## monoclinic KPt₂As₂ (space group C2/m)
r2SCAN+rVV10, from the optical spectrum results
plasma frequency ω_p of the free electrons: 3.88 eV

## cubic CuZnGe (space group F4̄3m)
r2SCAN, from the optical spectrum results
plasma frequency ω_p of the free electrons: 8.16 eV

## tetragonal LiPd₂H (space group I4/mmm), wavelength: 633, thickness: 10
PBEsol, from the optical spectrum results
plasma frequency ω_p of the free electrons: 6.70 eV

## tetragonal LuHBr (space group P4/nmm)
r2SCAN+rVV10, from the optical spectrum results
plasma frequency ω_p of the free electrons: 2.96 eV

## monoclinic Y₂C₂I (space group C2/m)
r2SCAN+rVV10, from the optical spectrum results
plasma frequency ω_p of the free electrons: 3.38 eV

## rhombohedral NaSnS₂ (space group R3̄m)
r2SCAN, from the optical spectrum results
plasma frequency ω_p of the free electrons: 3.06 eV

## NaBaAg (space group P-6m2)
r2SCAN, from the optical spectrum results
plasma frequency ω_p of the free electrons: 3.19 eV

## tetragonal ScCo₂Ge₂ (space group I4/mmm), wavelength: 633, thickness: 10
PBEsol, from the optical spectrum results
plasma frequency ω_p of the free electrons: 3.77 eV

## half-Heusler MgAuSn
r2SCAN, from the optical spectrum results
plasma frequency ω_p of the free electrons: 6.78 eV

## trigonal Li₆Cu₈Al₁₅ (space group P3̄m1)
r2SCAN, from the optical spectrum results
plasma frequency ω_p of the free electrons: 5.17 eV

## ZrCu2Zn (space group Fm-3m)
r2SCAN+rVV10, from the optical spectrum results
plasma frequency ω_p of the free electrons: 4.50 eV

## orthorhombic SrAgBi₂O₆ (space group Cmmm), wavelength: 633, thickness: 200
PBEsol, from the optical spectrum results
plasma frequency ω_p of the free electrons: 2.21 eV

## MnP-type RhSb
r2SCAN+rVV10, from the optical spectrum results
plasma frequency ω_p of the free electrons: 3.62 eV

## SrCuSn2 (space group Cmcm)
r2SCAN, from the optical spectrum results
plasma frequency ω_p of the free electrons: 4.71 eV

## orthorhombic ordered Ta₀.₅Nb₀.₅NBr (space group Pmm2)
r2SCAN+rVV10, from the optical spectrum results
plasma frequency ω_p of the free electrons: 3.65 eV

## tetragonal Li₃MgPd₂Si₂ (space group P4̄m2)
r2SCAN, from the optical spectrum results
plasma frequency ω_p of the free electrons: 6.92 eV